BaY2O4 [Fd-3m], Ca substituting for Ba, 1 in 8; DFT-HSE06; substitution energy -0.43 eV
tetragonal intermetallic PtNi2Al3 [P4/mmm, no. 123], substitutional Pb on the Al site (14-fold site), 1 in 12; r2SCAN+SOC (remark: doubtful); substitution energy 3.00 eV